Calculated properties

crystal, space group, experiment, functional, result
Y2ScAs3, No. 164, -, r²SCAN, imaginary part of the interband dielectric function at 3 eV 11; imaginary part of the interband dielectric function at 5 eV 8.6
Zr11Co4Cu9, Cmmm, -, r²SCAN, cell volume per atom 16.5 Å3/atom
MgIrPt2, No. 65, -, r²SCAN, imaginary part of the interband dielectric function at 0.5 eV 85; imaginary part of the interband dielectric function at 0.75 eV 39; imaginary part of the interband dielectric function at 1 eV 30; imaginary part of the interband dielectric function at 1.25 eV 27; imaginary part of the interband dielectric function at 1.5 eV 25; imaginary part of the interband dielectric function at 2 eV 23
Rb3La2BiSe6, No. 12, -, r2SCAN+rVV10, magnitude of e²qQ/h at the Bi site 66.7 MHz; highest NQR transition frequency for Bi 11.1 MHz
La7Rh3, No. 186, -, r²SCAN, R(450 nm) 52 %; R(550 nm) 58 %; R(633 nm) 61 %; R(650 nm) 61 %
Cu2Au8In, C2/m, -, r²SCAN, real part of the dielectric function at 633 nm -11; Im(ε) at 633 nm 5.9
NaBa3TaS6, No. 167, -, r2SCAN+rVV10, V_zz(S) 2.62 ×10²¹ V/m²; quadrupole asymmetry parameter for sulfur 0.39; magnitude of e²qQ/h at the S site 4.39 MHz; highest NQR transition frequency for S 2.25 MHz
Ti2MnPt2CuAl2, No. 115, -, r²SCAN, incompressibility 160 GPa
Cu2HgO4, No. 88, -, r²SCAN, electron density-of-states effective mass 2.2 m₀; effective density of states for electrons at T = 300 K 8e+19 cm^-3; energy distance from the lowest conduction band to the next 0.80 eV; effective mass of holes 3.9 m₀; hole DOS mass m_dh 3.7 m₀; effective DOS N_v (T = 300 K) 1.8e+20 cm^-3
YCu2Al4, No. 62, -, r²SCAN, Y 4d orbital occupancy per atom 2.5; mean energy of the filled yttrium 4d states measured from the Fermi level -2.56 eV; Cu 3d orbital occupancy per atom 9.7; mean energy of the filled copper 3d states measured from the Fermi level -4.04 eV; Al 3p orbital occupancy per atom 2.3; mean energy of the filled aluminum 3p states measured from the Fermi level -3.49 eV
Ba2AuIn7, P-4m2, -, r²SCAN, imaginary part of the interband dielectric function at 3 eV 13; imaginary part of the interband dielectric function at 5 eV 4.5
C24H18N4, No. 2, -, r2SCAN+rVV10 shifted to the HSE06 gap, refractive index n at 25° from [010] (λ = 589 nm) 1.72; principal index of refraction at λ = 589 nm with vibration direction 28° from c 1.97; refractive index at 589 nm in a direction 38° from the a axis 2.15
Ni14ZnSn, No. 123, -, r²SCAN, cell volume per atom 11.2 Å3/atom
InF3, Pm-3m, InF3 (R-3c): refractive index 1.453 (at 589 nm), r2SCAN shifted to the HSE06 gap, refractive index in the long-wavelength limit 1.39; high-frequency dielectric constant ε_∞ 1.94; refractive index at 589 nm 1.40; Abbe value 76; direct absorption onset at α = 1 μm⁻¹ 6.98 eV; calculated onset energy in excess of the band gap E_g 0.83 eV
LiHgAs, No. 70, -, r²SCAN, ΔE_hull 0.0 meV atom⁻¹; E_coh per atom 2.03 eV atom⁻¹; theoretical density 6.58 g/cm3; formation energy with SOC -0.405 eV atom⁻¹
FeRu2(CO)6Cl6·3H2O, P-1, -, r2SCAN+U+rVV10, Fe 3d orbital occupancy per atom 6.2; occupied Fe 3d band center relative to the valence band maximum -3.21 eV; Ru 4d orbital occupancy per atom 6.8; occupied Ru 4d band center relative to the valence band maximum -3.78 eV; H 1s orbital occupancy per atom 0.4; occupied H 1s band center relative to the valence band maximum -8.14 eV